[r2SCAN+rVV10] orthorhombic MnFeSnSe3 (space group Cmcm, orthorhombic): net magnetic moment = 0.17 μB/atom
[DFT (r2SCAN)] orthorhombic SrCo5P3 (space group Cmcm, orthorhombic), (112) slab: work function = 4.11 eV
[r2SCAN+U] rhombohedral MgGe2VO6 (space group R-3, rhombohedral): shear modulus = 106 GPa, Young's modulus = 270 GPa
[DFT (r2SCAN)] monoclinic CrFeB8 (space group P21/c, monoclinic): density = 4.42 g/cm³, energy above competing phases = 17 meV/atom, cohesive energy = 5.94 eV/atom, states at Fermi level = 0.11 per eV per atom
[hybrid DFT (HSE06)] triclinic NiSc3O6 (space group P-1, triclinic) (remark: the magnetic order is undecided): largest atomic moment = 0.89 μB, magnetisation = 0.10 T, lead of parallel spins over the best other order = 0.0 meV per magnetic atom
[DFT (r2SCAN)] tetragonal Y2Cr3Sn5 (space group P4/mmm, tetragonal): density = 6.69 g/cm³, energy above competing phases = 297 meV/atom, cohesive energy = 3.59 eV/atom, states at Fermi level = 0.53 per eV per atom
[DFT (r2SCAN)] monoclinic Co3B2 (space group P21/c, monoclinic) (remark: the magnetic order is undecided): net magnetic moment = 0.39 μB/atom
[DFT (r2SCAN)] orthorhombic Sc2TiMn3Si3 (space group Amm2, orthorhombic), (010) slab: surface energy = 1.88 J/m2
[DFT (r2SCAN)] Zr2C (space group R-3m): calculated band gap = 0.00 eV
[DFT (r2SCAN)] monoclinic ZrTa2Ge3 (space group P21/c, monoclinic): volume = 17.6 Å³/atom
[DFT (r2SCAN)] hexagonal Nb6Mn6ZnGaSi4 (space group P-62m, hexagonal), (11-22) slab: surface energy = 2.04 J/m2
[DFT (r2SCAN)] rhombohedral Sc2GaO4 (space group R3m, rhombohedral): net magnetic moment = 0.00 μB/atom